Simulation summary

- hydroxylated (101) face of α-cristobalite SiO2 with 4.9 OH nm⁻² present as single silanols, band of the bend of OH bonded to Hf and Si (one mode per cell) at the reacting site before the step O-HfCl3* + H2O → O-HfCl2(OH)* + HCl (earlier: HfCl4 binds at O-H and loses Cl as HCl), A_cell = 1.6 nm²: DFT (PBEsol) (remark: such values missed their lab check in r2SCAN+rVV10) wave number (harmonic) 1152 cm^-1
- monoclinic HfO2 in P21/c, Ba on Hf's site next to C on O's site, charge +2, at a 3-fold site of O, C1 symmetry, local vibrational mode: the 3rd highest of 3: PBEsol at r2SCAN's lattice (remark: its lab check passed, but had no case like this; the structure may be metastable in r2SCAN; may lie within the host's longitudinal optical band) wave number within the harmonic approximation 827 cm^-1
- β-Si3N4 in P63/m, Ti on Si's site next to interstitial H, charge +1, C1 symmetry, local vibrational mode: the highest of 4, mainly a stretch of N-H: PBEsol at r2SCAN's lattice (remark: rough, as the stretch pulls hard on its neighbours) wave number within the harmonic approximation 2236 cm^-1
- bare Si(100), with buckled dimers (p(2×2)), band of the symmetric N-C stretch of CH3 bonded to N (mixed with the rock of CH3 bonded to N; Si-N stretch of N bonded to two C and Si; one mode per cell) at the reacting site after the step SiMe3(NMe2) → SiMe3* + NMe2*, 1.2 nm² cell: rev-vdW-DF2 (remark: the product may have lower forms) wave number (harmonic) 969 cm^-1
- Ge(100)-(2×1), with one OH and one H on each dimer, and every OH on the same side of the row, band of the torsion of OH bonded to Ge (one mode per cell) at the reacting site after the step O-H* + HfCl4 → O-HfCl3* + HCl, 1.3 nm² cell: rev-vdW-DF2 (remark: the product may have lower forms) wave number (harmonic) 444 cm^-1
- hydroxylated α-Al2O3(0001), with 15.3 bridging OH per nm², band of the Si-O stretch of O bonded to two Al and Si (mixed with the skeletal bend at Si bonded to three C and O; one mode per cell) at the reacting site after the step O-H* + SiMe3Cl → O-SiMe3* + HCl, 1.4 nm² cell: DFT (PBEsol) (remark: such values missed their lab check in r2SCAN+rVV10; the product may have lower forms) wave number (harmonic) 891 cm^-1
- Ga1 N1, Al-F pair (Al_{Ga}–F_{i}), charge +1, Cs symmetry, local vibrational mode: the 6th highest of 7, in a phonon gap: DFT (r2SCAN) (remark: its lab check passed, but had no case like this) wave number within the harmonic approximation 402 cm^-1
- 4H-SiC in P6_3mc, Ti-O pair (Ti_{Si}–O_{i}), 4H polytype, charge 0, Cs symmetry, local vibrational mode: the 2nd highest of 2, in a phonon gap: RPBE at r2SCAN's lattice (remark: its lab check passed, but had no case like this; the structure may be metastable in r2SCAN) wave number within the harmonic approximation 667 cm^-1
- AlN(10-10) with NH2 and H coadsorbed one per site on all first-layer Al and N atoms respectively, band of the antisymmetric Mo-O stretch of O bonded to Mo (mixed with the twist of NH2 bonded to Al and Mo; one mode per cell) at the reacting site after the step N-H* + MoO2Cl2 → N-MoO2Cl* + HCl, A_cell = 0.9 nm²: r2SCAN+rVV10 (remark: the product may have lower forms) wave number (harmonic) 885 cm^-1
- clean Si0.25Ge0.75(001)-2×1, band of the antisymmetric Si-Cl stretch of Cl bonded to Si (one mode per cell) at the reacting site after the step SiH2Cl2(g) → SiHCl2* + H* (at the two atoms of one dimer (bare Si and bare Si)), 2.5 nm² cell: DFT (PBEsol) (remark: the product may have lower forms) wave number (harmonic) 550 cm^-1